DFT results

* cubic TiRhCuAl (F$\bar{4}$3m): GGA-PBEsol (remark: without LO-TO splitting) maximum zone-center phonon frequency (no LO-TO splitting) 300 1/cm
* monoclinic GeSi$_{4}$C (Cm): DFT-LDA isotropic aggregate V$_{S}$ 4.874 km/s, elastic Debye temperature θ$_{D}$ 634.6 K
* NaSc₂BiO₆ (R3), at p = 8 GPa: r2SCAN+rVV10 calculated smallest direct gap 2.366 eV
* rhombohedral PbHg$_{3}$ZnTe$_{5}$ (R3m): r²SCAN density 6.934 g cm⁻³, average nearest-neighbour interatomic distance 2.814 Å, cell length a 4.592 Å, c-axis length 59.50 Å, mean distance d$_{avg}$ of the 4 nearest atoms from the Pb site 3.153 Å
* hexagonal Zr$_{2}$N$_{2}$Te (P6$_{3}$/mmc), (0001)-plane biaxial strain: +1%: HSE volume 16.7 Å^3/atom
* tetragonal Zr$_{3}$Pd$_{4}$As$_{4}$ (I$\bar{4}$2m): HSE calculated E$_{gap}$ 0.77 eV
* Rh5Pb (P2/m): HSE volume 14.9 Å^3/atom
* monoclinic Y$_{2}$InSbTe$_{6}$ (Cm): HSE06+D3(BJ) (remark: doubtful: it includes the strain energy of another functional's geometry) heat of formation -0.90 eV atom⁻¹
* luzonite-type InGa$_{3}$N$_{4}$: PET-OMAD-S (machine-learned potential) longitudinal wave speed c$_{L}$ in a polycrystal 6.564 km/s, isotropic aggregate V$_{S}$ 3.593 km/s, elastic Debye temperature θ$_{D}$ 516.1 K
* rhombohedral Hg$_{3}$CdSe$_{4}$ (R3m), with the lattice vectors of Hg$_{3}$ZnSe$_{4}$: PET-OMat-S (machine-learned potential) (remark: without LO-TO splitting) maximum zone-center phonon frequency (no LO-TO splitting) 186 1/cm
* tetragonal ScZrRuRh (P4mm): GGA-PBEsol VRH Poisson's ratio 0.320, longitudinal wave speed c$_{L}$ in a polycrystal 5.557 km/s, isotropic aggregate V$_{S}$ 2.861 km/s, elastic Debye temperature θ$_{D}$ 374.0 K
* hexagonal Ni$_{3}$In (P6$_{3}$/mmc), under biaxial strain of +4.5% in the (11$\bar{2}$0) plane, other dimensions fixed: WC N(E) within ~0.2 eV of E$_{F}$ 1.184 states/eV per atom, spin polarization ratio near the Fermi energy -45.44 %, largest on-site spin moment 0.219 Bohr magnetons
* cubic TiIn$_{6}$ (Fm$\bar{3}$m), with the lattice vectors of ZrIn$_{6}$: GGA-PBEsol N(E) within ~0.2 eV of E$_{F}$ 0.653 states/eV per atom
* Ti3Ru2Cu (P4/mmm): HSE12 N(E) within ~0.2 eV of E$_{F}$ 0.434 states/eV per atom
* Sc3IrGa2Al3 (P-62m): GGA-PBEsol heat of formation -0.81 eV atom⁻¹
* monoclinic magnesium sesquicarbide (C2/m), (100)-plane biaxial strain: +1.5%: HISS (remark: without LO-TO splitting) maximum zone-center phonon frequency (no LO-TO splitting) 1768 1/cm